Q: What does PBE0-D3(BJ) give for the gas-phase reaction LaCp2(tBu) → LaCp2 + tBu?
A: The initial-state La-C bond length for the ligand that is lost is 2.483 angstrom, the overall Wiberg-Mayer bond order between the leaving ligand and the rest of the complex is 0.72, the relaxed bond force constant k_relaxed for the bond that dissociates is 125 N/m, the q_Bader(LG), reactant (LG = leaving group) is -0.56 e and the non-ZPE-corrected dissociation energy to fragments in their unrelaxed geometries is 258 kJ/mol.

Task: estimate the DFT (r2SCAN) result for Ti on Si's site at the Si core of the basal 90° Shockley partial in SiC (P63mc) (4H polytype, Burgers vector 1/3⟨1-100⟩, line along ⟨11-20⟩, glide plane (0001), core structure: glide set, with the double-period reconstruction, one defect per 12.3 Å of line) (remark: not checked against measurements).
Answer: ε(0/-1) − E_VBM,bulk at the core 2.16 eV

Task: estimate the scalar-relativistic CCSD(T) result for a neutral Ca atom interacting with a neutral Rb atom in vacuum (b = 0 trajectory on the lowest electronic state found, as a function of relative translational energy) (remark: not checked against measurements).
Answer: r_min(E = 1000 eV) 0.551 angstrom

Q: What does DFT (PBEsol) give for an isolated Mo adatom on Pd(100) (remark: the same calculation in r2SCAN+rVV10 missed its lab check on metal adatoms; functionals disagree on its spin; one such structure, met by chance)?
A: The adsorption energy relative to the gas-phase atom after incorporation into or restructuring of the surface is -7.197 eV.

Q: What does DFT (r2SCAN) give for a Mg-for-Si substitution (Mg_Si) in β-silicon nitride (No. 176) (remark: this charge state isn't settled)?
A: The Q_Bader(Mg), q = 0 is 1.71 e.

Task: estimate the ωB97M-V//r2SCAN+rVV10 result for tetrakis(tert-butoxo)hafnium adsorbed on non-crystalline Ta2O5 with 4.7 surface OH groups per square nanometer (supercell area of 1.27 nm²) (remark: not checked against measurements; crowded by its periodic images; one patch of a glass that a learned potential made; the slab has a lower form).
Answer: molecular ΔE_ads (negative for binding) -2.58 eV

Q: What does DD-PBE0 give for O vacancy in amorphous In–Ga–Zn–O with a cation ratio In:Ga:Zn of 1:3:6 (simulation cell of 154 atoms, sample ID 8) (remark: a learned potential made the glass; not checked against measurements)?
A: The trap depth below EC of the (+2/0) level, with the energetically preferred site taken for each charge is 0.45 eV.

Task: estimate the r2SCAN+rVV10//rev-vdW-DF2 result for cyclo-C(CHCH3)CHCHCHCH adsorbed on the Al/Ir-terminated IrAl(110) surface (remark: the same calculation in rev-vdW-DF2 missed its lab check on binding energies).
Answer: adsorption Gibbs free energy ΔG_ads(T, p) at T = 200 °C and p = 10 Pa, harmonic approximation -1.35 eV, adsorption Gibbs free energy ΔG_ads(T, p) at T = 300 °C and p = 10 Pa, harmonic approximation -1.06 eV and adsorption Gibbs free energy ΔG_ads(T, p) at T = 400 °C and p = 10 Pa, harmonic approximation -0.76 eV

Task: estimate the r2SCAN+rVV10//rev-vdW-DF2 result for the reaction B2* → 2 B* on Ni-terminated δ-Ni2Si(100) (axes b < a < c) (remark: the same calculation in rev-vdW-DF2 missed its lab check; the saddle has no imaginary mode on a rigid slab; the surface itself rearranges).
Answer: energy barrier for the surface reaction from the adsorbed initial state 0.57 eV

Task: estimate the PBE0-D3(BJ)//ωB97X-D3(BJ) result for the gas-phase dissociative ionization e⁻ + Nb(NtBu)Cl3 → NbCl3 + NtBu⁺ (rearranged) + 2 e⁻ (remark: not checked against measurements; the double hybrid and the other functionals disagree).
Answer: thermodynamic energy threshold E_thr at 0 K 11.41 eV

Task: estimate the DFT (r2SCAN) result for an O atom (bonded to 3 In and 1 Zn; 3.36 Å from the defect) at an O vacancy holding one H (charge +1; as H on metal; the missing O was bonded to 1 In and 3 Zn; nearest metals Zn at 1.8 Å, In at 2.1 Å, Zn at 2.4 Å, Zn at 2.4 Å and In at 3.6 Å) in amorphous In-Ga-Zn oxide (In:Ga:Zn = 5:1:6) (remark: such values missed their lab check; a learned potential made the glass).
Answer: oxygen-17 quadrupolar coupling C_Q 2.64 MHz and asymmetry parameter η of the electric field gradient tensor 0.81

Q: What does binary-encounter-Bethe (BEB) theory on Hartree-Fock orbitals with an ωB97M-V threshold give for gaseous MoCl5(NCO) (name: pentachloro(isocyanato)molybdenum) (remark: not checked against measurements; Hartree-Fock's electronic state may differ from DFT's)?
A: The total electron impact ionisation cross-section at 12 eV is 0.266 Å², the total electron impact ionisation cross-section at 15 eV is 2.14 Å², the total electron impact ionisation cross-section at 20 eV is 7.03 Å², the total electron impact ionisation cross-section at 30 eV is 14.3 Å², the total electron impact ionisation cross-section at 50 eV is 20.6 Å² and the total electron impact ionisation cross-section at 70 eV is 22.2 Å².

Q: What does DFT (r2SCAN) give for an O atom (bonded to 2 In and 2 Zn; 3.50 Å from the defect) at an O vacancy holding one H (charge +1; as H on metal; the missing O was bonded to 1 In and 3 Zn; nearest metals Zn at 1.9 Å, Zn at 2.3 Å, In at 2.6 Å, Zn at 2.9 Å and Ga at 3.2 Å) in amorphous InGaZnO4 (cooled at 270 K/ps) (remark: such values missed their lab check; a learned potential made the glass; includes a lasting rearrangement of the glass)?
A: The oxygen-17 quadrupolar coupling C_Q is 4.85 MHz and the asymmetry parameter η of the electric field gradient tensor is 0.72.

Task: estimate the PBEsol + Boltzmann transport with a constant mean free path result for hexagonal Li3Zn2Sn4 (No. 194) (structure optimized with r2SCAN) (remark: the same calculation in r2SCAN missed its lab check).
Answer: effective carrier density derived from the magnitude of the averaged Hall coefficient at 295 K 0.518 ×10²² cm⁻³ and Hall mobility per nm of mean free path at 295 K 3.79 cm2/V·s

Task: estimate the hybrid DFT (HSE06) result for an O vacancy holding one H (charge 0; as H on metal; the missing O was bonded to 2 Ga and 1 Zn; nearest metals Zn at 1.6 Å, Ga at 1.9 Å, Ga at 2.2 Å, Zn at 3.3 Å and Zn at 3.6 Å) in amorphous Ga-Zn oxide (Ga:Zn = 2:1) (remark: not checked against measurements; a learned potential made the glass).
Answer: excess energy over the mean of the next higher and next lower charge states (positive means never the ground state) 1.47 eV

Task: estimate the PBEsol at r2SCAN's lattice result for the H–W complex (H_i–W_Hf) in baddeleyite-type hafnium oxide (charge -1, C1 symmetry, local vibrational mode: the 2nd highest of 2, a bend or wag of H across its bond to W).
Answer: harmonic wavenumber 1178 cm⁻¹

Task: estimate the r2SCAN+rVV10 result for the reaction aniline → NHPh* + H* (dissociative adsorption) on bare Cu(111) (0.88 nm² cell).
Answer: transition-state Bader charge of the reacting Cu atom 0.12 e, transition-state Bader charge of the reacting N atom -1.12 e and transition-state Bader charge of the reacting H atom -0.03 e

Q: What does r2SCAN ΔSCF on HSE06 geometries give for an O atom (bonded to 3 Hf at 2.02 to 2.18 Å; 3.6 Å from the defect's centre; 3.0 Å into the amorphous HfO2 from the interface) at an O vacancy (charge 0; 0.9 Å into the amorphous HfO2 from the interface) in a stack of HfO2 on Si(001) (remark: atoms' shifts narrowly missed their lab check; one small model of the interface)?
A: The O 1s chemical shift from the average binding energy in the bulk-like region of the amorphous HfO2 in the absence of the defect is 0.01 eV.

Task: estimate the HSE06 (relaxed in HSE06) result for H_i in a-In-Ga-Zn-O (In:Ga:Zn = 4:1:1) (remark: a learned potential made the glass; not checked against measurements; the RPA puts such levels lower in energy; some of its traps are shallow in r2SCAN, and may ionise in a larger cell).
Answer: SD of the (+1/-1) CTL over sites 0.20 eV and site-to-site variation (standard deviation) of the +1/-1 level, after any energetically favourable hop at each charge 0.19 eV

Task: estimate the r2SCAN+rVV10 result for an antiparallel bilayer of H-WTe2 on H-MoTe2 with its upper layer shifted 1/6 of the cell's long diagonal from AbA AcA stacking (sites lettered from the bottom, anions in capitals, strained to a common lattice, AbA BaB is at 1/3) (remark: not checked against measurements).
Answer: total energy referenced to the AbA BaB-stacked structure 61.24 meV per unit cell, vertical separation between the closest atomic planes of neighboring layers 3.950 angstrom and change in electrostatic potential from the bottom vacuum to the top vacuum 24.9 mV

Task: estimate the rev-vdW-DF2 result for a bilayer of α-In2Se3-type In2S3 (fourfold side up) on α-In2Se3-type In2S3 (fourfold side down) sliding from AbBcA BcAaB to AbBcA CaBbC stacking (sites labeled bottom to top, uppercase for anions and lowercase for cations) (remark: not checked against measurements; sensitive to the choice of valence shells).
Answer: interlayer binding energy (in AbBcA BcAaB stacking) 17.00 meV/Å² and peak interlayer shear stress (out of AbBcA BcAaB stacking) 416 MPa

Task: estimate the DFT (r2SCAN) result for SnO2 (P42/mnm) with a substitutional tungsten concentration of 1.1×10²¹ cm⁻³ (4.17% of the tin positions) (neutral dopants in a periodic supercell, undoped r2SCAN lattice parameters, without SOC) (remark: not checked against measurements; dopant states pin the Fermi level, so the carrier count is an estimate).
Answer: W share of the CB edge 6.1 % and exchange splitting of the conduction band minimum (minority minus majority spin) -0.028 eV

Task: estimate the G₀W₀@r2SCAN + r2SCAN relaxation energies result for interstitial As in zinc-blende GaP (F-43m) (remark: a lower state may be missing; the guest may have taken a host atom's site; not converged with the cell's size; not checked against measurements).
Answer: ε(0/+) − Ev 1.04 eV

Task: estimate the hybrid DFT (HSE06) result for a-InGaZnO (In:Ga:Zn = 1:2:1) with one O atom replaced by N (EF at the CBM, chemical potentials referenced to ½N2 and ½O2) (remark: a learned potential made the glass; not checked against measurements, and a related check on crystals missed; a single hole may be bound too weakly).
Answer: formation energy standard deviation among defect sites, charge 0 0.19 eV